DFT results

DFT-r2SCAN gives the inversion domain boundary of the type IDB* on (11-20) in GaP (P63mc) (remark: not checked against measurements) a fault energy per unit area of 297 mJ/m².